DFT results

* TiV3S8 (titanium vanadium sulfide) (Immm, orthorhombic): PBEsol (remark: doubtful: the cell and its end members may not have kept one structure) mixing energy relative to TiS2 and VS2 in the P42/mnm structure 10.55 meV per atom
* Hf2SnS6 (hafnium tin sulfide) (P-31m, trigonal), 2D form, 1 layer: HSE06+D3 CBM depth below vacuum 5.58 eV
* intermetallic TiRuRhZn (F-43m, cubic), (110)-oriented surface, 8.5 Å film: r2SCAN+SOC average DOS within approximately ±0.2 eV of the Fermi level 0.559 states/eV per atom
* zircon lutetium orthovanadate, (100)-oriented surface, 7.0 Å film: r²SCAN surface energy per unit area 0.67 J/m^2
* Sr2HgAsSb (Cmc21), (100) surface, 9.2 Å film: r²SCAN ionisation energy 4.33 eV
* intermetallic RhZn2Al6 (P-62m, hexagonal): PBEsol average DOS within approximately ±0.2 eV of the Fermi level 0.334 states/eV per atom
* Sr2MgS3 (strontium magnesium sulfide) (P-3m1, trigonal), point defect Vac_Mg^×, 24-atom cell, from the pure elements: WC (remark: doubtful: it includes the strain energy of another functional's geometry) ΔE_f 5.86 eV
* TiMnSb (P4/nmm), (001) surface, 12.1 Å film: r2SCAN+rVV10 electron work function 3.61 eV